hexagonal MgYAl (space group P6₃/mmc, no. 194) was studied in GGA-PBEsol, where its D(E) averaged from about 0.2 eV below to about 0.2 eV above EF equals 0.781 states/eV per atom. 1T-TiTe₂ (space group P-3m1, no. 164) (+1.5% shear strain between [1-100] and [11-20]) was studied in LDA+SOC, where its D(E) averaged from about 0.2 eV below to about 0.2 eV above EF equals 0.531 states/eV per atom and its avg. Fermi velocity vF equals 3.791 10⁵ m/s. Within GGA-PBEsol, tetragonal LaW₂Si₂C (space group P4/mmm, no. 123) is found to have a D(E) averaged from about 0.2 eV below to about 0.2 eV above EF of 0.420 states/eV per atom, a Hill shear modulus of 121.2 GPa, a VRH-averaged elastic modulus E of 300.5 GPa, an elastic stiffness constant C11 of 448.3 GPa, an elastic stiffness constant C12 of 86.18 GPa and an elastic stiffness constant C13 of 90.30 GPa. Within HSE, orthorhombic Ti₃Si (space group Cmcm, no. 63) is found to have a D(E) averaged from about 0.2 eV below to about 0.2 eV above EF of 0.606 states/eV per atom. orthorhombic Hf₂RuSi₂ (space group Immm, no. 71) was studied in GGA-PBEsol, where its D(E) averaged from about 0.2 eV below to about 0.2 eV above EF equals 0.480 states/eV per atom, its Hill shear modulus equals 106.4 GPa, its VRH-averaged elastic modulus E equals 269.1 GPa, its VRH Poisson's ratio equals 0.265, its speed of sound (longitudinal, polycrystalline) equals 5.581 km/s and its shear sound speed (polycrystalline) equals 3.157 km/s. hexagonal Zr₄RuAlC₂ (space group P-6m2, no. 187) was studied in GGA-PBEsol, where its D(E) averaged from about 0.2 eV below to about 0.2 eV above EF equals 0.616 states/eV per atom, its Hill shear modulus equals 85.48 GPa, its VRH-averaged elastic modulus E equals 216.3 GPa, its elastic stiffness constant C11 equals 276.0 GPa, its elastic stiffness constant C12 equals 76.53 GPa and its elastic stiffness constant C13 equals 104.2 GPa. Within WC, ScMo5 (space group C2/m) (at 6 GPa) is found to have a D(E) averaged from about 0.2 eV below to about 0.2 eV above EF of 0.666 states/eV per atom. Within GAM, orthorhombic Ca₂RhAgGa (space group Imm2, no. 44) (on the lattice of Ca2RhCuGa) is found to have a D(E) averaged from about 0.2 eV below to about 0.2 eV above EF of 0.550 states/eV per atom. orthorhombic RuPt₂NiAl₄ (space group Cmmm, no. 65) was studied in HSE, where its D(E) averaged from about 0.2 eV below to about 0.2 eV above EF equals 0.235 states/eV per atom. monoclinic Au₄AgIn (space group C2/m, no. 12) (-0.8% uniaxial strain along [001]) was studied in SCAN, where its D(E) averaged from about 0.2 eV below to about 0.2 eV above EF equals 0.292 states/eV per atom. cubic perovskite SrFeO₃ (+3% uniaxial strain along [001]) was studied in TM, where its D(E) averaged from about 0.2 eV below to about 0.2 eV above EF equals 0.224 states/eV per atom, its spin polarisation of the electronic states near the Fermi level equals -26.95 %, its highest spin magnetic moment among all atomic sites equals 2.902 Bohr magnetons, its strain-induced change in total energy equals 6.952 meV/atom and its σ_uniaxial (tensile > 0) equals 6.521 GPa. Measurements on unstrained SrFeO3 (perovskite, Pm-3m) find an ordered moment of 2.7 μB (for Fe, 77 K, helical spin structure). Within HISS+SOC, cubic PdNiIn₂ (space group Fm-3m, no. 225) is found to have a D(E) averaged from about 0.2 eV below to about 0.2 eV above EF of 0.270 states/eV per atom and an avg. Fermi velocity vF of 12.78 10⁵ m/s. orthorhombic BaSn₂ (space group Imma, no. 74) was studied in r²SCAN, where its D(E) averaged from about 0.2 eV below to about 0.2 eV above EF equals 0.359 states/eV per atom. Within LDA, Pt3Au (space group P4/mmm) is found to have a D(E) averaged from about 0.2 eV below to about 0.2 eV above EF of 1.532 states/eV per atom and an avg. Fermi velocity vF of 3.174 10⁵ m/s. tetragonal YSc₄ (space group I4/mmm, no. 139) was studied in LDA (VWN), where its D(E) averaged from about 0.2 eV below to about 0.2 eV above EF equals 1.774 states/eV per atom. hexagonal La₂GaSi₂Ge (space group P-6m2, no. 187) was studied in r²SCAN, where its D(E) averaged from about 0.2 eV below to about 0.2 eV above EF equals 0.608 states/eV per atom, its free-carrier plasma energy averaged over all directions equals 4.587 eV, its intraband plasma frequency ωp (E ∥ ab) equals 5.016 eV, its unscreened plasma frequency along c equals 3.578 eV, its ρ × λ (directional average) equals 13.53 10⁻¹⁶ Ω m² and its product of resistivity and electron mean free path in the ab plane equals 11.84 10⁻¹⁶ Ω m².